Within r2SCAN+rVV10//rev-vdW-DF2, N2H4* → NH2NH* + H* on Ru(0001) precovered with 2.9 PF3/nm² (1.02 nm² surface supercell) (remark: the same calculation in rev-vdW-DF2 missed its lab check on clean surfaces' barriers) is found to have an activation energy (E_a) relative to the adsorbed reactant state of 1.06 eV, a reverse barrier referenced to the products adsorbed separately of 1.69 eV and a transition-state energy relative to that on the clean surface, both referenced to the gas phase of -0.14 eV.
Within r2SCAN+rVV10//rev-vdW-DF2, SiH2I2* → SiHI2* + H* on the Si-terminated tetragonal MoSi2(112) surface with 9.7 CO/nm² preadsorbed (1.24 nm² surface supercell) (remark: the same calculation in rev-vdW-DF2 missed its lab check on clean surfaces' barriers; the surface itself rearranges; the layer rearranges into a lower form than its reference; an adsorbed state may be short-lived; the layer has a lower arrangement that the search missed; counts from the reactant's rearranged layer; the top may be too high, as its layer is in a higher form than the reactant's; may include a further rebuilding of the surface) is found to have an activation energy (E_a) relative to the adsorbed reactant state of 3.94 eV.
Within rev-vdW-DF2, Mo(CH2CHCHCH2)3* → Mo(CH2CHCHCH2)2* + CH2CHCHCH2* on Mo(110) with 1.7 CH2CHCHCH2/nm² preadsorbed (1.75 nm² surface supercell) (remark: this method missed its lab check on clean surfaces' barriers; the barrier may be far too high, as the path may not begin at the reactant's lowest pose; a lower path, on which other bonds change too, may exist; only an estimate, as no saddle converged) is found to have an activation energy (E_a) relative to the adsorbed reactant state of 2.48 eV.
Within optB88-vdW//rev-vdW-DF2, the reaction CH3* → CH2* + H* on Si-terminated C54-TiSi2(111) precovered with 10.3 CH3 per nm² (1.36 nm² surface supercell) (remark: the same calculation in rev-vdW-DF2 missed its lab check on clean surfaces' barriers; the surface itself rearranges; the layer rearranges into a lower form than its reference; the layer has a lower arrangement that the search missed; counts from the reactant's rearranged layer; may include a further rebuilding of the surface) is found to have an activation energy (E_a) relative to the adsorbed reactant state of 0.95 eV.